DFT results

Q: What does r2SCAN + spin-orbit coupling give for SrAlSi (space group P-6m2) (r2SCAN structure)?
A: The ballistic conductance per area (across the (0001) plane) is 0.282 ×10¹⁵ S/m², the ballistic conductance per area (across the (10-10) plane) is 0.414 ×10¹⁵ S/m², the ballistic conductance per area (across the (11-20) plane) is 0.410 ×10¹⁵ S/m² and the ballistic conductance per area (across the (10-11) plane) is 0.379 ×10¹⁵ S/m².

Q: What does LAK give for Mn5Si3-type pentatitanium trisilicide (remark: not checked against measurements)?
A: The ballistic conductance per area (across the (0001) plane) is 0.401 ×10¹⁵ S/m², the ballistic conductance per area (across the (10-10) plane) is 0.279 ×10¹⁵ S/m², the ballistic conductance per area (across the (11-20) plane) is 0.276 ×10¹⁵ S/m², the ballistic conductance per area (across the (10-11) plane) is 0.377 ×10¹⁵ S/m² and the ballistic conductance per area (mean over all planes) is 0.340 ×10¹⁵ S/m².

Task: estimate the r²SCAN result for La3B2N4 (space group Immm) (r2SCAN structure, axes a < b < c).
Answer: ballistic conductance per area (across the (001) plane) 0.127 ×10¹⁵ S/m², ballistic conductance per area (across the (100) plane) 0.211 ×10¹⁵ S/m², ballistic conductance per area (across the (010) plane) 0.177 ×10¹⁵ S/m², ballistic conductance per area (across the (110) plane) 0.195 ×10¹⁵ S/m², ballistic conductance per area (across the (101) plane) 0.203 ×10¹⁵ S/m² and ballistic conductance per area (across the (011) plane) 0.165 ×10¹⁵ S/m²

Q: What does LAK give for YPb2 (space group Cmcm) (r2SCAN structure, axes c < a < b)?
A: The ballistic conductance per area (across the (001) plane) is 0.586 ×10¹⁵ S/m², the ballistic conductance per area (across the (100) plane) is 0.463 ×10¹⁵ S/m², the ballistic conductance per area (across the (010) plane) is 0.389 ×10¹⁵ S/m², the ballistic conductance per area (across the (110) plane) is 0.459 ×10¹⁵ S/m², the ballistic conductance per area (across the (101) plane) is 0.510 ×10¹⁵ S/m² and the ballistic conductance per area (across the (011) plane) is 0.579 ×10¹⁵ S/m².